Computed values

Calculations on rhombohedral cesium bismuth rhenium oxide Cs₂BiReO₆ (R3m, #160) (gap: HSE06, wavelength: 589, thickness: 500) with an independent-particle absorption spectrum with spin-orbit coupling (PBE, with HSE06's shift) yield a computed height of the onset of absorption above the band gap with spin-orbit coupling of 0.12 eV, a spread of the onset of absorption between polarisations with spin-orbit coupling of 0.24 eV, an absorption coefficient at 589 nm with spin-orbit coupling of 0.00 per μm, a limiting solar efficiency of a film 500 nm thick with spin-orbit coupling of 0.1 %, a refractive index at 589 nm with spin-orbit coupling of 1.98 and a birefringence at 589 nm with spin-orbit coupling of 0.028.

With an independent-particle absorption spectrum with spin-orbit coupling (PBE, with HSE06's shift), we obtain for cubic thorium iridium antimonide ThIrSb (F4̄3m, #216) (gap: HSE06, wavelength: 589, thickness: 500) a computed height of the onset of absorption above the band gap with spin-orbit coupling of 0.03 eV, a spread of the onset of absorption between polarisations with spin-orbit coupling of 0.00 eV, an absorption coefficient at 589 nm with spin-orbit coupling of 42.93 per μm, a limiting solar efficiency of a film 500 nm thick with spin-orbit coupling of 28.9 %, a refractive index at 589 nm with spin-orbit coupling of 5.19 and a birefringence at 589 nm with spin-orbit coupling of 0.000.

With an independent-particle absorption spectrum with spin-orbit coupling (r²SCAN, with HSE06's shift), we obtain for monoclinic calcium actinium hafnium sulfide CaAc₂HfS₆ (P2₁/c, #14) (gap: HSE06, wavelength: 589, thickness: 500) a computed height of the onset of absorption above the band gap with spin-orbit coupling of 0.18 eV, a refractive index at 589 nm with spin-orbit coupling of 2.57 and a birefringence at 589 nm with spin-orbit coupling of 0.055.

Calculations on cubic PtAs₂ (platinum diarsenide) (Pa3̄, #205) (gap: HSE06, wavelength: 589, thickness: 500) with an independent-particle absorption spectrum with spin-orbit coupling (PBE, with HSE06's shift) yield a computed height of the onset of absorption above the band gap with spin-orbit coupling of 0.77 eV, a spread of the onset of absorption between polarisations with spin-orbit coupling of 0.00 eV, an absorption coefficient at 589 nm with spin-orbit coupling of 37.67 per μm, a limiting solar efficiency of a film 500 nm thick with spin-orbit coupling of 10.6 %, a refractive index at 589 nm with spin-orbit coupling of 6.16 and a birefringence at 589 nm with spin-orbit coupling of 0.000.

With an independent-particle absorption spectrum with spin-orbit coupling (r²SCAN, with HSE06's shift), we obtain for monoclinic NaSbSe₂ (C2/c, #15) (gap: HSE06, wavelength: 589, thickness: 500) a computed height of the onset of absorption above the band gap with spin-orbit coupling of 0.30 eV, a refractive index at 589 nm with spin-orbit coupling of 3.71 and a birefringence at 589 nm with spin-orbit coupling of 0.806.

Calculations on rhombohedral LiSbC₂O₆ (R3̄, #148) (gap: HSE06, wavelength: 589, thickness: 500) with an independent-particle absorption spectrum with spin-orbit coupling (r²SCAN, with HSE06's shift) yield a computed height of the onset of absorption above the band gap with spin-orbit coupling of 0.13 eV, a refractive index at 589 nm with spin-orbit coupling of 2.06 and a birefringence at 589 nm with spin-orbit coupling of 0.299.

Calculations on TlLu(SO4)2 (R-3) (gap: HSE06, wavelength: 589, thickness: 500) with an independent-particle absorption spectrum with spin-orbit coupling (PBE, with HSE06's shift) yield a computed height of the onset of absorption above the band gap with spin-orbit coupling of 0.61 eV, a spread of the onset of absorption between polarisations with spin-orbit coupling of 0.03 eV, an absorption coefficient at 589 nm with spin-orbit coupling of 0.00 per μm, a limiting solar efficiency of a film 500 nm thick with spin-orbit coupling of 0.0 %, a refractive index at 589 nm with spin-orbit coupling of 1.79 and a birefringence at 589 nm with spin-orbit coupling of 0.001.

Calculations on orthorhombic Ca₂Sr₂SbBr₅ (Immm, #71) (gap: HSE06, wavelength: 589, thickness: 500) with an independent-particle absorption spectrum with spin-orbit coupling (r²SCAN, with HSE06's shift) yield a computed height of the onset of absorption above the band gap with spin-orbit coupling of 0.00 eV, a refractive index at 589 nm with spin-orbit coupling of 2.31 and a birefringence at 589 nm with spin-orbit coupling of 0.377.